DFT results

## amorphous SiO2 surface with an OH density of 4.1 nm⁻², reaction Mo(CO)6 → Mo(CO)5* + CO at a full inhibitor layer of trimethoxy(phenyl)silane (bound by SiPh(OMe)3 + H* → SiC8H11O2* + CH4O; 2.1 per nm²), less one molecule per cell,, at a gas pressure of 10 Pa, in a 1.45 nm² simulation cell
transition-state theory on ωB97M-V//r²SCAN+rVV10 results
remark: not checked against measurements; one patch of a glass that a learned potential made; the reference layer relaxed to a lower form; the slab has a lower form; with estimated vibrations
Arrhenius activation energy for reaction from the adsorbed state (250 °C): 1.23 eV
log10 of the first-order rate constant for reaction of the adsorbed species, in s⁻¹, at 250 °C: 0.4
log10 of the rate constant of the reverse reaction in s⁻¹ at 250 °C: 7.0
log10 of the reactive sticking coefficient at 250 °C: -9.8

## amorphous Si3N4 with 4.3 NH2 and 4.3 NH per nm², reaction Co(CO)3(NO) → Co(CO)2(NO)* + CO, 1.16 nm² cell, gas at 10 Pa
transition-state theory on optB88-vdW//r²SCAN+rVV10 results
remark: r2SCAN+rVV10 missed its lab check on sticking probabilities; its edge-sharing tetrahedra may be unusually reactive; one patch of a glass that a learned potential made; the adsorbed and transition states count from slightly different forms of the surface; the slab has a lower form
Arrhenius activation energy for reaction from the adsorbed state (250 °C): 0.98 eV
log10 of the first-order rate constant for reaction of the adsorbed species, in s⁻¹, at 250 °C: 3.4